Calculated properties

PBEsol predicts that monoclinic WMo$_{2}$ (space group C2/m) has a shortest W–neighbor distance in the first coordination shell of 2.714 Å and a longest W–neighbour distance in the first coordination sphere of 2.722 Å.